With r²SCAN, we obtain for K2PtTe2 in Cmc2_1 an average volume per atom of 33.6 Å³/atom.

With GGA-PBEsol, we obtain for Al2PSb in R3m (at a pressure of 1 GPa) a lowest optical phonon frequency at Γ (imaginary shown as negative) of 67.11 cm⁻¹, an average lattice thermal conductivity at room temperature of 29.63 W m⁻¹ K⁻¹, a κL perpendicular to c at room temperature of 32.42 W m⁻¹ K⁻¹, a c-axis component of the lattice thermal conductivity tensor at room temperature of 24.05 W m⁻¹ K⁻¹ and a mean κ_lat of the monoisotopic crystal at room temperature of 30.14 W m⁻¹ K⁻¹.

Calculations on HfZrCu in P4/mmm with PET-OMat-S (machine-learned potential) yield a bulk modulus K of 108 GPa.

Calculations on Ga5AlN4P2 in P3m1 with HISS yield a density of states within about 0.4 eV of the Fermi energy of 0.019 states/eV per atom.

Calculations on Fe4Pt4AlGa in P2/m with r²SCAN yield a formation enthalpy of -0.42 eV per atom.

With PET-OMat-S (machine-learned potential), we obtain for Pd6FeCoAg4 in I4/mmm (remark: not the ground state) a bulk modulus K of 130 GPa.

With HSE, we obtain for In2AlSb3 in P3m1 an average volume per atom of 33.1 Å³/atom.

With HISS, we obtain for AuNiO2 in R-3m (remark: doubtful: the cell isn't fully relaxed) a magnetic moment of 0.40 μB per atom.

Calculations on Ag2Au2SnPbO4 in C2 with HISS+SOC yield an average volume per atom of 17.5 Å³/atom.

With PET-MAD-S 1.6 (machine-learned potential), we obtain for Mg2CdZn2O5 in R-3m (+0.75% uniaxial strain along [1-100]) a strain-induced change in total energy of 0.399 meV per atom and a σ (uniaxial, tension positive) of 1.629 GPa.

With HSE12s, we obtain for Al4NAs2P in R3m a bulk modulus K of 95 GPa.

With HSE, we obtain for Ge6S2Te3Se in Cm (remark: doubtful: it relaxed to a cell whose proportions differ from the given one's by over 8%) a calculated Eg of 0.70 eV.